With r2SCAN+rVV10, we obtain for the reaction Cl(g) → Cl(surface) on InP (110) surface, bare before adsorption, with 5.4 × 10¹⁴ Cl atoms/cm² adsorbed (simulation cell with a 1.47 nm² cross-section parallel to the surface) (remark: this method missed its lab check on metals; a rebuilt layer, which a real surface needn't reach) a ΔE$_r$ averaged over coverage from 0 to this value of -3.29 eV.
Calculations on the reaction HCl(g) → HCl(surface, split or whole) on Si(100)-(2×1):H (one H on each dimer atom) after adsorbing 3.4 HCl per nm² (simulation cell with a 1.18 nm² cross-section parallel to the surface) with RPBE//r2SCAN+rVV10 (remark: r2SCAN+rVV10 missed its lab check on metals; a rebuilt layer, which a real surface needn't reach) yield a ΔE$_r$ averaged over coverage from 0 to this value of -0.46 eV and a mean reaction energy between 2.5 nm⁻² and this coverage of -0.23 eV.
With r2SCAN+rVV10, we obtain for the reaction 1/2 N2(g) → N(surface) on initially bare Ru(0001), after adsorbing 7.9 N per nm² (0.76 nm² cell) (remark: this method missed its lab check) a ΔE$_r$ averaged over coverage from 0 to this value of -0.78 eV and a mean reaction energy between 5.3 nm⁻² and this coverage of -0.23 eV.
Calculations on the reaction 1/2 H2(g) → H(surface) on molybdenum (110) surface, bare before adsorption, with 1.2 × 10¹⁴ H atoms/cm² adsorbed (simulation cell with a 0.84 nm² cross-section parallel to the surface) with rev-vdW-DF2//r2SCAN+rVV10 (remark: r2SCAN+rVV10 missed its lab check) yield a ΔE$_r$ averaged over coverage from 0 to this value of -0.70 eV.
Calculations on the reaction 1/2 Br2(g) → Br(surface) on iridium (111) surface, bare before adsorption, with 3.9 × 10¹⁴ Br atoms/cm² adsorbed (simulation cell with a 0.76 nm² cross-section parallel to the surface) with rev-vdW-DF2//r2SCAN+rVV10 (remark: r2SCAN+rVV10 missed its lab check) yield a ΔE$_r$ averaged over coverage from 0 to this value of -1.73 eV and a mean reaction energy between 1.3 nm⁻² and this coverage of -1.69 eV.
Calculations on the reaction NH2(surface) + 1/2 Br2(g) → Br(surface) + 1/2 N2(g) + H2(g) on Br-substituted AlN(0001) (3.0 NH$_2$ replaced per nm², top Al initially 75% NH$_2$-capped and 25% NH$_3$-capped) (simulation cell with a 1.00 nm² cross-section parallel to the surface) with rev-vdW-DF2//r2SCAN+rVV10 (remark: not checked against measurements; a rebuilt layer, which a real surface needn't reach; the polar slab has an unscreened field) yield a ΔE$_r$ averaged over coverage from 0 to this value of -0.43 eV.
Calculations on the reaction H2O(g) → O(surface) + H2(g) on rhodium (100) surface, bare before adsorption, with 20.9 × 10¹⁴ O atoms/cm² adsorbed (simulation cell with a 1.15 nm² cross-section parallel to the surface) with RPBE//r2SCAN+rVV10 (remark: r2SCAN+rVV10 missed its lab check; a rebuilt layer, which a real surface needn't reach; its electronic state is in doubt; r2SCAN+rVV10's magnetism here may be an artefact; this coverage is unstable against its neighbours, or a lower structure was missed) yield a ΔE$_r$ averaged over coverage from 0 to this value of 1.47 eV.
Calculations on the reaction HF(g) → HF(surface, split or whole) on HF-adsorbed a-HfO$_2$ (10.0 HF/nm², initially bare surface) (simulation cell with a 1.20 nm² cross-section parallel to the surface) with rev-vdW-DF2//r2SCAN+rVV10 (remark: not checked against measurements; a rebuilt layer, which a real surface needn't reach; one patch of a glass that a learned potential made) yield a ΔE$_r$ averaged over coverage from 0 to this value of -1.38 eV and a mean reaction energy between 7.5 nm⁻² and this coverage of -1.03 eV.
With rev-vdW-DF2//r2SCAN+rVV10, we obtain for the reaction I(g) → I(surface) on initially bare RuAl(110), after adsorbing 4.0 I per nm² (1.00 nm² cell) (remark: r2SCAN+rVV10 missed its lab check; r2SCAN+rVV10's magnetism here may be an artefact) a ΔE$_r$ averaged over coverage from 0 to this value of -3.27 eV.
With RPA@PBEsol//r2SCAN+rVV10, we obtain for the reaction HBr(g) → HBr(surface, split or whole) on initially bare MgO(100), after adsorbing 2.8 HBr per nm² (1.41 nm² cell) (remark: not checked against measurements; a rebuilt layer, which a real surface needn't reach) a ΔE$_r$ averaged over coverage from 0 to this value of -1.26 eV.
With HSE06//r2SCAN+rVV10, we obtain for the reaction OH(surface) + HBr(g) → Br(surface) + H2O(g) on hydroxylated m-ZrO$_2$($\bar{1}$11) [4.5 bridging OH nm⁻², 3.0 OH nm⁻² → Br] (simulation cell with a 1.33 nm² cross-section parallel to the surface) (remark: not checked against measurements) a ΔE$_r$ averaged over coverage from 0 to this value of -0.54 eV and a mean reaction energy between 1.5 nm⁻² and this coverage of -0.36 eV.
With RPBE//r2SCAN+rVV10, we obtain for the reaction HCl(g) → HCl(surface, split or whole) on initially bare α-quartz SiO2(0001), closed by siloxane bridges, after adsorbing 4.9 HCl per nm² (1.44 nm² cell) (remark: not checked against measurements; a rebuilt layer, which a real surface needn't reach) a ΔE$_r$ averaged over coverage from 0 to this value of -0.43 eV and a mean reaction energy between 3.5 nm⁻² and this coverage of -0.24 eV.
With r2SCAN+rVV10, we obtain for the reaction O(surface) + F2(g) → 2 F(surface) + 1/2 O2(g) on initially bare α-Al2O3(0001), after replacing 2.9 O per nm² by 2 F each (1.37 nm² cell) (remark: not checked against measurements) a ΔE$_r$ averaged over coverage from 0 to this value of -6.10 eV.
Calculations on the reaction OH(surface) + HBr(g) → Br(surface) + H2O(g) on hydroxylated β-Ga$_2$O$_3$(010) (initially 5.8 terminal and 5.8 bridging OH/nm²) with 11.6 OH/nm² replaced by Br (simulation cell with a 1.37 nm² cross-section parallel to the surface) with r2SCAN+rVV10 (remark: not checked against measurements; a rebuilt layer, which a real surface needn't reach) yield a ΔE$_r$ averaged over coverage from 0 to this value of -0.05 eV and a mean reaction energy between 8.7 nm⁻² and this coverage of 0.43 eV.
Calculations on the reaction F(g) → F(surface) on diamond (100) surface, initially bare with (2×1) symmetric dimers, with 19.8 × 10¹⁴ F atoms/cm² adsorbed (simulation cell with a 1.01 nm² cross-section parallel to the surface) with HSE06//r2SCAN+rVV10 (remark: r2SCAN+rVV10 missed its lab check on metals; a rebuilt layer, which a real surface needn't reach; r2SCAN+rVV10's magnetism here may be an artefact; this coverage is unstable against its neighbours, or a lower structure was missed) yield a ΔE$_r$ averaged over coverage from 0 to this value of -3.79 eV.
With rev-vdW-DF2//r2SCAN+rVV10, we obtain for the reaction S(g) → S(surface) on aluminum (111) surface, bare before adsorption, with 4.8 × 10¹⁴ S atoms/cm² adsorbed (simulation cell with a 0.83 nm² cross-section parallel to the surface) (remark: r2SCAN+rVV10 missed its lab check) a ΔE$_r$ averaged over coverage from 0 to this value of -4.94 eV.
Calculations on the reaction HCl(g) → Cl(surface) + 1/2 H2(g) on initially bare β-Si3N4(10-10), after adsorbing 4.5 Cl per nm² (1.32 nm² cell) with RPBE//r2SCAN+rVV10 (remark: not checked against measurements; a rebuilt layer, which a real surface needn't reach) yield a ΔE$_r$ averaged over coverage from 0 to this value of -1.34 eV.
With HSE06//r2SCAN+rVV10, we obtain for the reaction OH(surface) + 1/2 Cl2(g) → Cl(surface) + 1/2 O2(g) + 1/2 H2(g) on hydroxylated rutile SnO2(110), with 4.7 terminal OH and 4.7 bridging OH per nm², after replacing 9.3 OH per nm² by Cl (1.29 nm² cell) (remark: not checked against measurements; sensitive to the slab's thickness) a ΔE$_r$ averaged over coverage from 0 to this value of 1.68 eV.
With HSE06//r2SCAN+rVV10, we obtain for the reaction 1/2 H2(g) → H(surface) on H-decorated MoS$_2$ single layer, 5.7 H adatoms per nm² (simulation cell with a 1.40 nm² cross-section parallel to the surface) (remark: not checked against measurements; this coverage is unstable against its neighbours, or a lower structure was missed) a ΔE$_r$ averaged over coverage from 0 to this value of 1.38 eV and a mean reaction energy between 2.9 nm⁻² and this coverage of 1.17 eV.
Calculations on the reaction O(g) → O(surface) on slab of Si$_{0.5}$Ge$_{0.5}$(100)-(2×1) with each dimer atom's dangling bond saturated by one Cl and a further 0.8 O atoms adsorbed per nm² (simulation cell with a 1.23 nm² cross-section parallel to the surface) with RPBE//r2SCAN+rVV10 (remark: r2SCAN+rVV10 missed its lab check on metals; a rebuilt layer, which a real surface needn't reach; one random arrangement of the alloy) yield a ΔE$_r$ averaged over coverage from 0 to this value of -5.89 eV.
Calculations on the reaction O(surface) + F2(g) → 2 F(surface) + 1/2 O2(g) on a-TiO$_2$(101) (a = anatase), initially bare, with 0.9 O per nm² each replaced by 2 F (simulation cell with a 1.16 nm² cross-section parallel to the surface) with RPBE//r2SCAN+rVV10 (remark: not checked against measurements) yield a ΔE$_r$ averaged over coverage from 0 to this value of -4.07 eV.
With rev-vdW-DF2//r2SCAN+rVV10, we obtain for the reaction 1/2 Cl2(g) → Cl(surface) on Cl-covered cubic TaN(100) at a coverage of 7.8 Cl atoms/nm², starting from the clean surface (simulation cell with a 0.77 nm² cross-section parallel to the surface) (remark: not checked against measurements; r2SCAN+rVV10's magnetism here may be an artefact; the starting surface has a lower form) a ΔE$_r$ averaged over coverage from 0 to this value of -2.54 eV and a mean reaction energy between 5.2 nm⁻² and this coverage of -2.23 eV.
With r2SCAN+rVV10, we obtain for the reaction HF(g) → F(surface) + 1/2 H2(g) on (010) face of orthorhombic NiSi (Pnma, b shortest), initially bare, with fluorine adsorbed at an areal density of 10.6 atoms nm⁻² (simulation cell with a 1.13 nm² cross-section parallel to the surface) (remark: not checked against measurements; a rebuilt layer, which a real surface needn't reach; the starting surface has a lower form) a ΔE$_r$ averaged over coverage from 0 to this value of -1.46 eV.
Calculations on the reaction 1/2 O2(g) → O(surface) on initially bare Cu(111), after adsorbing 18.2 O per nm² (0.66 nm² cell) with rev-vdW-DF2//r2SCAN+rVV10 (remark: r2SCAN+rVV10 missed its lab check; a rebuilt layer, which a real surface needn't reach; r2SCAN+rVV10's magnetism here may be an artefact) yield a ΔE$_r$ averaged over coverage from 0 to this value of -1.38 eV and a mean reaction energy between 13.7 nm⁻² and this coverage of -1.12 eV.
With r2SCAN+rVV10, we obtain for the reaction OH(surface) + HCl(g) → Cl(surface) + H2O(g) on rearranged hydroxyl-terminated (OH) hexagonal La$_2$O$_3$(0001) slab in which Cl atoms replace 7.5 OH groups per nm² (simulation cell with a 1.20 nm² cross-section parallel to the surface) (remark: not checked against measurements; a rebuilt layer, which a real surface needn't reach) a ΔE$_r$ averaged over coverage from 0 to this value of -0.76 eV and a mean reaction energy between 5.0 nm⁻² and this coverage of -0.36 eV.
With rev-vdW-DF2//r2SCAN+rVV10, we obtain for the reaction H2O(g) → O(surface) + H2(g) on tungsten (110) surface, bare before adsorption, with 21.2 × 10¹⁴ O atoms/cm² adsorbed (simulation cell with a 0.85 nm² cross-section parallel to the surface) (remark: r2SCAN+rVV10 missed its lab check; a rebuilt layer, which a real surface needn't reach; this coverage is unstable against its neighbours, or a lower structure was missed) a ΔE$_r$ averaged over coverage from 0 to this value of -1.09 eV.
Calculations on the reaction OH(surface) + 1/2 Br2(g) → Br(surface) + 1/2 O2(g) + 1/2 H2(g) on hydroxylated wurtzite ZnO(0001), with 5.6 bridging OH per nm², after replacing 5.5 OH per nm² by Br (1.08 nm² cell) with HSE06//r2SCAN+rVV10 (remark: not checked against measurements; the polar slab has an unscreened field) yield a ΔE$_r$ averaged over coverage from 0 to this value of 0.95 eV.
With r2SCAN+rVV10, we obtain for the reaction O(surface) + 2 HCl(g) → 2 Cl(surface) + H2O(g) on (111)-oriented bixbyite In$_2$O$_3$ with 3.4 oxygen atoms per nm² of its clean surface exchanged for chlorine at 2 Cl per O (simulation cell with a 1.78 nm² cross-section parallel to the surface) (remark: not checked against measurements; a rebuilt layer, which a real surface needn't reach) a ΔE$_r$ averaged over coverage from 0 to this value of -2.39 eV and a mean reaction energy between 1.7 nm⁻² and this coverage of -1.68 eV.
Calculations on the reaction HCl(g) → HCl(surface, split or whole) on HCl-adsorbed a-InGaZnO$_4$ (6.0 HCl/nm², initially bare surface) (simulation cell with a 1.16 nm² cross-section parallel to the surface) with r2SCAN+rVV10 (remark: not checked against measurements; a rebuilt layer, which a real surface needn't reach; one patch of a glass that a learned potential made) yield a ΔE$_r$ averaged over coverage from 0 to this value of -1.95 eV and a mean reaction energy between 3.4 nm⁻² and this coverage of -1.41 eV.